DFT results

formula & case & method & remark & result \\
\hline
crystalline BAs (F-43m) containing 3.12 Te_As impurities per hundred As sites (1.1×10²¹ cm⁻³) & periodically repeated neutral dopants, lattice constants fixed at the undoped r2SCAN values, no SOC & TASK on r²SCAN geometries & not checked against measurements & Ω$_{cell}$ × rms electron–dopant matrix element M$_{kk}$′ for k and k′ 0.66 Å⁻¹ apart at 0.01 eV from the band edge 27 eV Å³ \\
Ga_Zn-doped MgZnO$_2$ (Pmc21) at 12.5% site fraction, 2.6×10²¹ Ga/cm³ & non-SOC calculation, ordered alloy host at its undoped r2SCAN lattice constants, periodic neutral impurity array & LAK on r²SCAN geometries & not checked against measurements & Ω$_{cell}$ × rms electron–dopant matrix element M$_{kk}$′ for k and k′ 0.96 Å⁻¹ apart at 1.88 eV from the band edge 24 eV Å³ \\
P-4m2 Si$_3$Ge with 1.9×10²⁰ C atoms/cm³ occupying 1.56% of the Ge positions & non-SOC calculation, ordered alloy host at its undoped r2SCAN lattice constants, periodic neutral impurity array & TASK on r²SCAN geometries & not checked against measurements & Ω$_{cell}$ × rms electron–dopant matrix element M$_{kk}$′ for k and k′ 0.40 Å⁻¹ apart at 0.20 eV from the band edge 20 eV Å³ \\
GaN (space group P6_3mc) doped with 6.1×10²⁰ cm⁻³ of P replacing 1.39% of the N atoms & periodically repeated neutral dopants, lattice constants fixed at the undoped r2SCAN values, no SOC & TASK on r²SCAN geometries & not checked against measurements & Ω$_{cell}$ × rms electron–dopant matrix element M$_{kk}$′ for k and k′ 0.40 Å⁻¹ apart at 0.65 eV from the band edge 27 eV Å³ \\
V-doped 4H-SiC (P6₃mc, 3.0×10²¹ cm⁻³, 6.25% of Si sites substituted) & periodic array of neutral dopants, site beside 4 C (quasi-cubic), at the undoped r2SCAN lattice, no spin-orbit coupling & HSE06 on r²SCAN geometries & not checked against measurements & Ω$_{cell}$ × rms electron–dopant matrix element M$_{kk}$′ for k and k′ 1.18 Å⁻¹ apart at 0.00 eV from the band edge 21 eV Å³ \\
InGaZnO$_4$ (R3m) containing 3.1×10²¹ cm⁻³ of Ti_Zn defects (25% of Zn sites) & crystalline, separate Ga and Zn layers, periodic dopants (q = 0, site sym. m), undoped r2SCAN cell, w/o SOC & r2SCAN & not checked against measurements; another form is close in energy, and other methods may prefer it & Ω$_{cell}$ × rms electron–dopant matrix element M$_{kk}$′ for k and k′ 1.12 Å⁻¹ apart at 2.69 eV from the band edge 6 eV Å³ \\
Ta_Ti-doped cubic SrTiO$_3$ (Pm-3m) at 12.5% Ti-site occupancy (2.1×10^21 cm^-3) & periodically repeated neutral dopants, lattice constants fixed at the undoped r2SCAN values, no SOC & LAK on r²SCAN geometries & not checked against measurements; forms that distort the whole host were lower & Ω$_{cell}$ × rms electron–dopant matrix element M$_{kk}$′ for k and k′ 0.80 Å⁻¹ apart at 0.09 eV from the band edge 9 eV Å³ \\